Simulation summary

Q: What does r2SCANh give for V₂WO₈ (No. 1) (Cm order with 50% unlike pairs) (remark: doubtful: it includes the strain energy of another functional's geometry)?
A: The energy relative to the Cm ordering with 20% unlike pairs is 34.81 meV/atom.